Simulation summary

Compound, Space group, Case, Method, Remark, Result
trigonal SiBiTe3, P-31m, -, r2SCAN+rVV10, -, density 6.083 g/cm³; mean nearest-neighbour distance 2.611 Å; unit-cell parameter a 7.301 Å; unit-cell edge length c 7.331 Å; average distance between Si and its 4 nearest neighbours 2.472 Å
monoclinic Bi4MoWO12, C2, -, r2SCAN, -, density 8.612 g/cm³; mean nearest-neighbour distance 1.982 Å; unit-cell parameter a 16.46 Å; lattice parameter b 5.542 Å; unit-cell edge length c 5.528 Å; β angle of the conventional unit cell 90.11 deg
cubic Mg6TiO8, Fm-3m, "Sb_Mg defect, sublattice concentration 1/24", PBEsol, -, substitutional energy 6.91 eV
tetragonal BaSr3Bi2S, I4mm, -, HSE06, -, calculated bandgap 1.03 eV
trigonal Mg6PtGa2, P31m, "In_Mg defect (13-fold site), sublattice concentration 1/36", r2SCAN, -, substitutional energy 0.18 eV
orthorhombic Mo2CrIr5, Amm2, -, r2SCAN, -, electronic density of states near the Fermi level (within about 0.4 eV) 0.655 states/eV per atom
Pt2Ge, Pnma, -, r2SCAN, -, E_f -0.36 eV atom⁻¹
monoclinic In7GaAs7Sb, Cm, "Ga_i× defect, 32-atom simulation cell", r2SCAN, -, maximum atomic displacement in the host lattice 0.129 Å
cubic SrMgLaIn, F-43m, -, PBEsol, -, lowest ω_opt(Γ) (< 0 if imaginary) 90.31 1/cm
hexagonal CuIn, P6_3/mmc, "Ge_In defect, sublattice concentration 1/12", N12, "doubtful: the cells may differ in a second way, such as a distortion that only some of them made, so their differences needn't come from the stated change", electronic density of states near the Fermi level (within about 0.4 eV) 0.327 states/eV per atom
rhombohedral LaPdAuIn, R3m, -, r2SCAN, -, electronic density of states near the Fermi level (within about 0.2 eV) 0.611 states/eV per atom; mean Fermi velocity ⟨v_F⟩ 5.248 10⁵ m/s
triclinic Ba2Se3, P-1, "(001) surface, thickness t = 19.5 Å", r2SCAN, -, E_vac − E_CBM 2.39 eV
orthorhombic Nb4BC, Fdd2, -, MACE-MPA-0 (machine-learned potential), -, transverse acoustic velocity v_T in polycrystalline form 2.970 km/s; elastic Debye temperature θ_D 410.2 K
tetragonal ScPt12Sn3, P4/mmm, "H_i× defect, 32-atom cell, chemical potentials of the pure elements", AM05, doubtful: it includes the strain energy of another functional's geometry, formation energy E_f 0.28 eV
monoclinic SnGeSi2Se8, C2, "V_Se× defect (site 3 of 4), 48-atom cell, chemical potentials of the pure elements", PET-OMat-S (machine-learned potential), -, formation energy E_f 1.38 eV
cubic ScNi2Sb, Fm-3m, -, SevenNet-0 (machine-learned potential), -, E_f -0.55 eV atom⁻¹